Co(CH3N(CH3)CH2CHN(CH3)CH3) surface species on CoAl(110) whose outermost layer consists of Al and Co atoms / rev-vdW-DF2 / C-C bond length within the adsorbate: 1.51 Å
SiN(C(CH3)(NCH3))(CH3) adsorbed on the mixed Co/Si-terminated CoSi(100) surface / rev-vdW-DF2 / C-C bond length within the adsorbate: 1.51 Å / N-Si bond length within the adsorbate: 1.85 Å
C6H6 adsorbed on the Si-terminated C54-TiSi2(111) surface precovered with 17.6 Si atoms/nm², periodic surface cell of 1.82 square nanometres / rev-vdW-DF2 (remark: the layer is metastable) / C-C bond length within the adsorbate: 1.40 Å